Computed values

[PBEsol] Ga2In2BN5 (I-4m2, No. 119) (remark: without LO-TO splitting): top optical phonon = 851 cm⁻¹